Simulation summary

r2SCAN meta-GGA predicts that In11Sb3O24 (P1) has a m$_e$* (12° from [011]) of 0.22 mₑ and an electron effective mass perpendicular to that direction of 0.21 mₑ.

r2SCAN meta-GGA predicts that PbCrPuO$_6$ (P-31c, trigonal) has an effective mass of electrons in the (001) plane of 9.2 mₑ and an effective electron mass in the c direction of 24 mₑ.

r2SCAN meta-GGA gives Sr$_3$Ta$_2$O$_8$ (C2/c, monoclinic) an electron effective mass along the b axis of 2.2 mₑ, an electron eff. mass (9° off the (100) normal) of 3.6 mₑ and an effective electron mass at 9° to the c direction of 4.8 mₑ.

r2SCAN meta-GGA gives KCrHfS$_4$ (P2/m, monoclinic) an electron effective mass along the b axis of 0.29 mₑ, an electron effective mass at 19° from the a axis of 4.1 mₑ and an electron m* at 19° relative to the a–b plane normal of 20 mₑ.

r2SCAN meta-GGA gives ordered Ga$_{0.125}$Al$_{0.875}$N (Cm, monoclinic) an effective electron mass at 3° to the c direction of 0.30 mₑ, an electron effective mass along the b axis of 0.31 mₑ and an electron eff. mass (3° off the (100) normal) of 0.32 mₑ.

r2SCAN meta-GGA predicts that CsPuMo$_2$O$_8$ (P-3m1, trigonal) has an effective mass of electrons in the (001) plane of 3.8 mₑ.

r²SCAN+rVV10 predicts that Fr$_2$NiP$_2$ (Cmcm, orthorhombic) has a m$_e$*[100] of 0.57 mₑ, an effective electron mass in the c direction of 0.70 mₑ and an electron effective mass along the b axis of 0.77 mₑ.

r²SCAN+rVV10 gives C$_9$H$_6$N$_3$O$_7$Tb (P-1, triclinic) an effective electron mass at 5° to the b* axis of 2.6 mₑ, an electron effective mass at 4° from the a axis of 14 mₑ and an electron m* at 4° relative to the a–b plane normal of 36 mₑ.

r²SCAN+U gives NiP$_4$O$_{12}$ (C2/c, monoclinic) an effective electron mass at 15° to the c direction of 8.3 mₑ, an electron effective mass along the b axis of 19 mₑ and an electron eff. mass (15° off the (100) normal) of 35 mₑ.

r²SCAN+rVV10 gives Al$_7$Te$_{10}$ (R32, rhombohedral) an effective mass of electrons in the (001) plane of 2.3 mₑ and an effective electron mass in the c direction of 0.44 mₑ.

r²SCAN+rVV10 gives CsTlIn$_2$Br$_8$ (I-4, tetragonal) an effective mass of electrons in the (001) plane of 1.1 mₑ and an effective electron mass in the c direction of 1.3 mₑ.

r²SCAN+rVV10 predicts that Rb3PmAc2Se6 (C2/m) has an electron effective mass along the b axis of 0.50 mₑ, an electron eff. mass (5° off the (100) normal) of 0.54 mₑ and an effective electron mass at 5° to the c direction of 0.67 mₑ.

r²SCAN+rVV10 gives TlPdCl$_6$ (C2/m, monoclinic) an effective electron mass m*$_e$ (∥ [10−1]) of 1.2 mₑ and an effective electron mass m*$_e$ (∥ [101]) of 7.1 mₑ.

r2SCAN meta-GGA predicts that K$_2$Cu$_2$TiS$_4$ (P4$_2$/mcm, tetragonal) has an effective mass of electrons in the (001) plane of 1.1 mₑ and an effective electron mass in the c direction of 1.7 mₑ.

r²SCAN+rVV10 gives CsK$_2$LiCl$_4$ (Cmcm, orthorhombic) an effective electron mass in the c direction of 0.45 mₑ, a m$_e$*[100] of 0.45 mₑ and an electron effective mass along the b axis of 0.47 mₑ.

r²SCAN+rVV10 predicts that AuNpO$_2$(TeO$_3$)$_2$ (C2/m, monoclinic) has an effective electron mass at 10° to the c direction of 46 mₑ.

r2SCAN meta-GGA predicts that Mg3PtO2(BO3)2 (C2/m) has an electron effective mass along the b axis of 3.5 mₑ and an effective electron mass at 6° to the c direction of 28 mₑ.

r2SCAN meta-GGA predicts that In3Ga2F9 (R-3c) has an effective mass of electrons in the (001) plane of 0.46 mₑ and an effective electron mass in the c direction of 0.82 mₑ.

r²SCAN+rVV10 gives C$_9$H$_{24}$Ga$_2$N$_2$ (P2/c, monoclinic) an electron effective mass along the b axis of 0.67 mₑ, an electron effective mass at 16° from the a axis of 0.69 mₑ and an electron m* at 16° relative to the a–b plane normal of 0.83 mₑ.

r²SCAN+rVV10 predicts that CsKAgP (P2$_1$/m, monoclinic) has an electron effective mass along the b axis of 0.21 mₑ, a m$_e$*[100] of 0.52 mₑ and an out-of-plane (⊥ ab) electron effective mass m* of 0.86 mₑ.

r²SCAN+rVV10 predicts that Ba$_3$BiSb (P2$_1$/c, monoclinic) has an out-of-plane (⊥ ab) electron effective mass m* of 0.22 mₑ, a m$_e$*[100] of 0.25 mₑ and an electron effective mass along the b axis of 0.37 mₑ.

r²SCAN+rVV10 gives Mg$_2$In$_2$S$_5$ (P-3m1, trigonal) an effective mass of electrons in the (001) plane of 0.22 mₑ and an effective electron mass in the c direction of 0.28 mₑ.

r²SCAN+U gives Ba$_3$V$_2$O$_7$ (I4/mmm, tetragonal) an effective mass of electrons in the (001) plane of 4.8 mₑ and an effective electron mass in the c direction of 3.1 mₑ.

r²SCAN+U predicts that Cr$_3$(P$_2$O$_7$)$_2$ (P-1, triclinic) has a m$_e$* (12° from [111]) of 3.1 mₑ, a m$_e$* (6° from [11−1]) of 9.6 mₑ and a m$_e$* (28° from [1−10]) of 28 mₑ.